Calculated properties

We ran PET-MAD (a learned potential) on O hopping along O-Si⁴⁺-O at a Si(001)/SiO2 interface, model B (around 16: Si-O-Si 143° and 152°) at +2.0% strain with charge +1 and found that its defect formation energy E_form (atom referenced to its energy in c-Si, reference host in the same charge state) is 4.32 eV and its migration barrier height ΔE_m is 0.574 eV.

We ran LDA (CP2K, on a learned potential's structure) on the (20-23) ruthenium grain boundary containing an interstitial oxygen impurity in cavity 3 and found that its specific resistance is 0.8704 fΩ m².

We ran r²SCAN (VASP, unrelaxed) on the S-doped a-Ti0.50Si0.50/Si contact (wide sample 1, dopant on Si site 1 in the film, next to 4 Ti + 3 Si) and found that its E_seg relative to the bulk is -1.42 eV and its change in electron barrier height (ΔΦ_B,n) is 0.0118 eV.

When Rb hopping along O-Si⁴⁺-O at a Si(111)/SiO2 interface, model A (around 5: Si-O-Si 124° and 117°) at -2.4% strain is calculated with PET-MAD (a learned potential), the formation energy referenced to the atom in crystalline Si is -4.68 eV and the reaction energy of the hop is -1.78 eV.

We ran HSE06 with spin–orbit coupling on In substituting for Ge in plane 4 (site 3, 3 Ge and 1 Si neighbors) at the a-Ti0.50(Si,Ge)0.50/Si0.5Ge0.5 interface, sample 3 and found that its E_seg relative to the bulk is -0.237 eV and its change in electron barrier height (ΔΦ_B,n) is 0.398 eV.

When a Σ19(331) boundary in copper with sulfur segregated to interstitial position 1 (3-fold cell) is calculated with r²SCAN (our DFT code, relaxing), the ΔE_seg per defect is -0.868 eV, the grain-boundary energy γ_GB is 0.572 J m⁻², the GB expansion e_GB is 0.634 Å and the specific resistance is 0.5326 fΩ m².

We ran r²SCAN (our DFT code, on a learned potential's structure) on the Cu Σ5(310) grain boundary with substitutional Si at the tight site and found that its specific resistance is 0.4272 fΩ m².

When selenium incorporated in the film on the silicon site surrounded by 5 titanium and 4 silicon atoms (site 10) in sample 24 of silicon contacted with amorphous Ti0.50Si0.50 is calculated with HSE06 with spin–orbit coupling, the E_seg relative to the bulk is -1.49 eV and the change in electron barrier height (ΔΦ_B,n) is -0.0366 eV.

When As substituting for Si in atomic plane 1 of the interface between amorphous Ti0.33(Si,Ge)0.67 and Si0.5Ge0.5 (site 1, coordinated by 1 Ge and 3 Si, sample 3) is calculated with r²SCAN, the dopant-induced volume change is 1.32 Å³, the energy change remaining after removal of the dopant is 0.00037 eV and the magnitude of the volume change remaining once the dopant is removed is 0.13 Å³.

When the insertion of SiH(NH2) into the H3Ge–F bond is calculated with CCSD(T) at the basis limit, the prereactive complex binding energy is 9.46 kJ mol⁻¹, the barrier to insertion is 9.92 kJ mol⁻¹ and the reaction energy ΔE is -263.20 kJ mol⁻¹.

When Ge migration along the CH2–Si⁴⁺–CH2 path (each CH2 replacing O) at the Si(110)/SiO2 interface (model D, around site 6, Si–O–Si angles of 127° and 123°) is calculated with PET-MAD (a learned potential), the reaction energy of the hop is -0.719 eV and the migration barrier height ΔE_m is 0.381 eV.

When Sn substituting for Si in atomic layer 2 of the interface between amorphous Ti0.50Si0.50 and Si (site 4, coordinated by 2 Ti and 3 Si, sample 23) is calculated with PET-MAD (a learned potential, unrelaxed), the E_seg relative to the bulk is -1.07 eV.

We ran the mean of r²SCAN and BEEF-vdW on oxygen on +6%-strained Tc_ML/Mo(110) and found that its oxygen adsorption energy (θ = 1/4 ML) is -3.68 eV, its adsorption energy E_ads of the O added between 1/4 and 1/2 ML is -3.60 eV, its incremental adsorption energy of O from 1/2 to 1 ML coverage is -2.87 eV, its perpendicular O–substrate stretch at θ = 1/4 ML is 367 cm-1 and its energy to exchange the top two layers with adsorbed oxygen is -0.070 eV/atom.

When Si hopping along O-Si⁴⁺-O in amorphous SiO2 with an oxygen vacancy (around 13: Si-O-Si 120° and 151°) at +5.0% strain is calculated with PET-MAD (a learned potential), the reaction energy of the hop is -0.746 eV and the migration barrier height ΔE_m is 0.994 eV.

We ran HSE06 on H hopping along O-Si⁴⁺-O at a thick rough Si(001)/SiO2 interface, model A (around 21: Si-O-Si 136° and 142°) at -1.5% strain with charge +1 and found that its defect formation energy E_form (atom referenced to its energy in c-Si, reference host in the same charge state) is -1.21 eV and its migration barrier height ΔE_m is 1.39 eV.

When Sb for Si in plane 2 (site 4, with 2 Hf and 4 Si as neighbours) at a contact of amorphous Hf0.50Si0.50 on Si, sample 3 is calculated with PET-MAD (a learned potential, unrelaxed), the E_seg relative to the bulk is 0.301 eV.

We ran BEEF-vdW (VASP) on oxygen on Cu(111) at +2% strain and found that its oxygen adsorption energy (θ = 1/4 ML) is -1.47 eV, its adsorption energy E_ads of the O added between 1/4 and 1/2 ML is -0.219 eV, its incremental adsorption energy of O from 1/2 to 1 ML coverage is 1.05 eV, its adsorbate-induced work function change at 1/4 ML is 1.1 eV and its perpendicular O–substrate stretch at θ = 1/4 ML is 421 cm-1.

When K hopping along NH(for O)-Si⁴⁺-O in amorphous SiO2, model A (around 116: Si-O-Si 154° and 141°) is calculated with PET-MAD (a learned potential), the formation energy referenced to the atom in crystalline Si is -7.77 eV and the migration barrier height ΔE_m is 1.95 eV.

When Co Σ5(210) GB (form II) + S_i (site 1) is calculated with PET-OMATPES (a learned potential), the ΔE_seg per defect is -2.18 eV, the grain-boundary energy γ_GB is -0.974 J m⁻² and the GB expansion e_GB is 0.796 Å.

We ran PET-MAD (a learned potential) on the Ru (10-14) GB co-doped with C (interstitial positions 1 and 2) and S (small-volume substitutional position) and found that its ΔE_seg per defect is -1.00 eV, its grain-boundary energy γ_GB is -0.187 J m⁻² and its GB expansion e_GB is 0.739 Å.

We ran HSE06 (CP2K, on a learned potential's structure) on As hopping along Si⁰-Si¹⁺-O at a Si(111)/SiO2 interface, model A (entry 36: Si-Si 2.37 Å, Si-O-Si 139°) at +0.4% strain and found that its formation energy referenced to the atom in crystalline Si is 1.42 eV and its reaction energy of the hop is 2.62 eV.

We ran PET-MAD (a learned potential) on oxygen on Pt(111) at -2.2% strain and found that its oxygen adsorption energy (θ = 1/4 ML) is -1.94 eV, its adsorption energy E_ads of the O added between 1/4 and 1/2 ML is -1.10 eV, its incremental adsorption energy of O from 1/2 to 1 ML coverage is 0.229 eV and its perpendicular O–substrate stretch at θ = 1/4 ML is 478 cm-1.

When Al for Ge in the film (site 3, with 4 Ti, 2 Ge and 1 Si as neighbours) at a contact of amorphous Ti0.50(Si,Ge)0.50 on Si0.5Ge0.5, sample 4 is calculated with r²SCAN (our DFT code, unrelaxed, k points: 4), the E_seg relative to the bulk is -0.317 eV and the change in electron barrier height (ΔΦ_B,n) is 0.0654 eV.

We ran a tunnelling model on r²SCAN (our DFT code, unrelaxed) on a-Ti0.50Si0.50/Si (contact sample 3, dopant: B_Si, plane 3, site 1, NN: 4 Si) and found that its common logarithm of the specific contact resistance ρ_c in Ω·cm² is -8.92.